DFT results

With optB88-vdW//rev-vdW-DF2, we obtain for the reaction Ti(CH3CH(CH3)O)4(g) + 3 Al(CH3)3(g) → Al3Ti(s) + 4 CH3C(CH3)O(g) + 3 CH3CCH(g) + 19/2 H2(g) (remark: this method missed its lab check, putting depositions too far uphill) an E_elec(products) − E_elec(reactants) of 14.67 eV, a ΔG at 200 °C with each gas at 1 bar of 5.34 eV, a ΔG at 300 °C with each gas at 1 bar of 3.80 eV and a ΔG at 400 °C with each gas at 1 bar of 2.25 eV.